Calculated properties

Formula  Symmetry  Theory  Result  observed
Y-Au-Zn compound Y$_2$Au$_3$Zn  Fmmm  r²SCAN  minimum gold–zinc bond distance d$_{min}$ 2.55 Å; minimum yttrium–gold bond distance d$_{min}$ 3.13 Å  -
ordered PbI$_{0.75}$Br$_{1.25}$  P3m1  r2SCAN+rVV10  energy above the ground-state hull 28 meV/atom; cohesion energy 2.92 eV atom⁻¹; mass density 5.90 g/cm3; formation energy with SOC -0.816 eV atom⁻¹  -
Ca2BiF2  I4/mmm  r²SCAN  Ca 3d projected DOS at the Fermi level (states/eV per Ca atom) 0.059; Bi 6s projected DOS at the Fermi level (states/eV per Bi atom) 0.014; Bi 6p projected DOS at the Fermi level (states/eV per Bi atom) 0.43; F 2p projected DOS at the Fermi level (states/eV per F atom) 0.002  -
TiRhCu  C2/c  r²SCAN  Cu-site V$_{zz}$ 2.68 ×10²¹ V/m²; η of the EFG at Cu 0.73; Cu quadrupolar coupling magnitude 14.3 MHz; Cu NQR frequency ν$_{NQR}$ (highest line) 7.74 MHz  -
Mg8Sn2Si  C2/m  r²SCAN  second-order elastic constant C$_{44}$ 23.6 GPa; second-order elastic constant C$_{55}$ 15.8 GPa; second-order elastic constant C$_{66}$ 22.5 GPa; second-order elastic constant C$_{15}$ -11.4 GPa; second-order elastic constant C$_{25}$ 0.8 GPa; second-order elastic constant C$_{35}$ 0.0 GPa  -
Cu$_2$MnAl Heusler alloy  -  r²SCAN  magnetization M 0.9 μB/atom  saturation moment per atom = 1.03 μB (L21, spontaneous magnetisation at 4.2 or 5 K)
lanthanum ruthenium iridium silicide La$_2$RuIr$_3$Si$_4$  P$\bar{4}$m2  r²SCAN  La 5d projected DOS at the Fermi level (states/eV per La atom) 0.64; La 4f projected DOS at the Fermi level (states/eV per La atom) 0.080; Ru 4d projected DOS at the Fermi level (states/eV per Ru atom) 0.41; Ir 5d projected DOS at the Fermi level (states/eV per Ir atom) 0.38; Si 3p projected DOS at the Fermi level (states/eV per Si atom) 0.35  -
CeCr(AsO$_4$)$_2$  P$\bar{3}$  r2SCAN+U  magnetization M 0.3 μB/atom  -
SrCa2Zn3  P4/mmm  r²SCAN  ρλ along the worst axis 17.0 ×10⁻¹⁶ Ω m²  -
Sr-Ca-Zn compound SrCa$_4$Zn$_2$  P2$_1$/m  r²SCAN  n(Zn 3d) per atom summed over filled states 10; centroid of the occupied Zn 3d PDOS (E$_F$ = 0) -7.15 eV  -
Eu$_2$Ir$_2$GeC  Immm  r²SCAN  Eu 5d projected DOS at the Fermi level (states/eV per Eu atom) 0.18; Eu 4f projected DOS at the Fermi level (states/eV per Eu atom) 1.10; Ir 5d projected DOS at the Fermi level (states/eV per Ir atom) 0.21; Ge 4s projected DOS at the Fermi level (states/eV per Ge atom) 0.012; Ge 4p projected DOS at the Fermi level (states/eV per Ge atom) 0.21; C 2p projected DOS at the Fermi level (states/eV per C atom) 0.15  -
Rb$_2$(HTe)(SeH)  Pm  r2SCAN+rVV10  energy above the ground-state hull 43 meV/atom; cohesion energy 2.65 eV atom⁻¹; mass density 3.39 g/cm3; formation energy with SOC -0.720 eV atom⁻¹  -
cesium lithium copper bromide CsLi$_2$Cu$_2$Br$_6$  P$\bar{1}$  r2SCAN+rVV10  ΔH$_f$ -1.2 eV atom⁻¹  -
C7H5ClN2O2  P-1  r2SCAN+rVV10  ΔH$_f$ -0.1 eV atom⁻¹  -
strontium rhodium palladium hydride Sr$_2$RhPdH$_6$  I4/mmm  r²SCAN  400–700 nm absorption cross section per volume of a sphere in water in the small-particle limit 47 μm²/μm³; 700–1350 nm absorption cross section per volume of a sphere in water in the small-particle limit 6.0 μm²/μm³  -
Ba2ScHO3  P4/nmm  r²SCAN  average volume per atom 17 A^3/atom  -